Simulation summary

At the r²SCAN+rVV10 on rescaled r²SCAN geometries level, an O interstitial (O<sub>i</sub>) in ZrB<sub>2</sub> (P6/mmm) (P_H<sub>2</sub>O = P_H<sub>2</sub> = 1 bar, solid solution only, compounds not considered) (remark: not checked against measurements) shows a log₁₀ solubility of O (O/host atomic ratio) at 100 °C of -50.0, a log₁₀ solubility of O (O/host atomic ratio) at 400 °C of -28.7 and a log₁₀ solubility of O (O/host atomic ratio) at 800 °C of -18.6.

At the r²SCAN level, an O interstitial (O<sub>i</sub>) in TiC (Fm-3m) (kick-out configuration with O on the C site, in equilibrium with 1 bar O<sub>2</sub>, provided no compound precipitates) (remark: not checked against measurements; beyond the dilute limit, so only a formal value) shows a log₁₀ solubility of O (O/host atomic ratio) at 100 °C of 11.3, a log₁₀ solubility of O (O/host atomic ratio) at 400 °C of 4.5 and a log₁₀ solubility of O (O/host atomic ratio) at 800 °C of 1.4.

At the r²SCAN level, an O interstitial (O<sub>i</sub>) in TaB<sub>2</sub> (P6/mmm) (in equilibrium with O<sub>2</sub> at 1 bar, compound phases excluded) (remark: not checked against measurements; the real crystal is probably full of vacancies, unlike this ideal one) shows a log₁₀ solubility of O (O/host atomic ratio) at 100 °C of -25.7, a log₁₀ solubility of O (O/host atomic ratio) at 400 °C of -16.4 and a log₁₀ solubility of O (O/host atomic ratio) at 800 °C of -12.0.

According to RPBE on rescaled r²SCAN geometries, an O interstitial (O<sub>i</sub>) in Ta<sub>2</sub>C (P-3m1) (P_H<sub>2</sub>O = P_H<sub>2</sub> = 1 bar, solid solution only, compounds not considered) (remark: not checked against measurements) has a log₁₀ solubility of O (O/host atomic ratio) at 100 °C of -10.4, a log₁₀ solubility of O (O/host atomic ratio) at 400 °C of -6.9 and a log₁₀ solubility of O (O/host atomic ratio) at 800 °C of -5.1.

At the PBEsol on rescaled r²SCAN geometries level, an O interstitial (O<sub>i</sub>) in MoSi<sub>2</sub> (I4/mmm) (in equilibrium with O<sub>2</sub> at 1 bar, compound phases excluded) (remark: not checked against measurements) shows a log₁₀ solubility of O (O/host atomic ratio) at 100 °C of -17.6, a log₁₀ solubility of O (O/host atomic ratio) at 400 °C of -11.9 and a log₁₀ solubility of O (O/host atomic ratio) at 800 °C of -9.2.